Calculated properties

Within GGA-PBEsol, ordered InP0.6As0.4 in C2, No. 5 is found to have a formation enthalpy of -0.2 eV per atom. Within r²SCAN+SOC, the (100) La2Ir2Pt2P3 surface in I-4m2, No. 119 (4.1 Å thick film) (remark: doubtful: it includes the strain energy of another functional's geometry) is found to have a surface energy γ of 1.5 J/m^2. Within HSE12, the (0001) VRh3 surface in P6_3/mmc, No. 194 (6.4 Å thick film) is found to have a calculated energy gap of 0.0 eV. Within GGA-PBEsol, the (10-10) Mg3Y3Au2Ga surface in P-62m, No. 189 (13.1 Å thick film) is found to have a surface energy γ of 1.3 J/m^2. Within r²SCAN+SOC, the (100) LaPdZnGe2 surface in I-4m2, No. 119 (4.2 Å thick film) is found to have a DOS within ~0.2 eV of E_F of 0.320 states/eV per atom. Indium-site silicon (Si_In) in hexagonal YInO3 in P6_3cm, No. 185 (1 out of 6) was studied in LDA (remark: doubtful: it includes the strain energy of another functional's geometry), where its substitution energy equals -2.1 eV. Within PET-OMat-S (machine-learned potential), sulfur-site antimony (Sb_S) (next to 3 Cd and 1 Mg) in MgCdSSe in P3m1, No. 156 (1 out of 8) is found to have a substitution energy of 2.6 eV. Within r²SCAN, Zn substituting for Ga (site 2 of 2) in Ga3AlAs2Sb2 in C2 (1 in 12) is found to have a calculated largest energy gap near the Fermi level of 0.906 eV and a calculated gap between the highest occupied and lowest unoccupied levels of 0.000 eV. Within r²SCAN, the (111) Y6Al2N surface in Fm-3m, No. 225 (5.5 Å thick film) is found to have a DOS within ~0.2 eV of E_F of 1.215 states/eV per atom. D019 Co3Pt was studied in HSE06, where its net magnetic moment μ equals 1.6 Bohr magnetons per atom. RuCo4Si5 in Cmmm, No. 65 was studied in GGA-PBEsol, where its calculated energy gap equals 0.0 eV. Zr5TiN in Cm, No. 8 was studied in BEEF-vdW, where its DOS within ~0.4 eV of E_F equals 1.010 states/eV per atom and its formation energy referenced to the P-31m phases of Zr6N and Ti6N equals 26.19 meV atom⁻¹. Pt2SSe2Te in P21 was studied in rev-vdW-DF2 (remark: doubtful), where its directionally averaged hole effective mass (harmonic mean) equals 0.849 m_0. Within GFN1-xTB (tight binding), In3Al2GaP6 in Cm, No. 8 is found to have a G_Hill of 31.05 GPa, a modulus of elasticity (Hill average) of 81.29 GPa, a largest normal-mode wavenumber at the simulation cell's Brillouin-zone center of 392.3 cm-1, a formation energy referenced to the Cm phases of InGaP2 and InAlP2 of -18.45 meV atom⁻¹, a Poisson's ratio from the Hill-averaged bulk and shear moduli of 0.309 and an empirically predicted hardness H_V of 4.688 GPa. Cobalt-site scandium (Sc_Co) in Heusler MnCo2Si (1 out of 16) was studied in r²SCAN, where its DOS within ~0.4 eV of E_F equals 0.267 states/eV per atom, its total spin magnetic moment of the cell equals 40 μ_B and its maximum local spin moment equals 3.229 μ_B. Within r²SCAN, copper-site cadmium (Cd_Cu) in elpasolite Rb2NaCuF6 (1 out of 4) is found to have a total spin magnetic moment of the cell of 5.003 μ_B and a maximum local spin moment of 1.141 μ_B.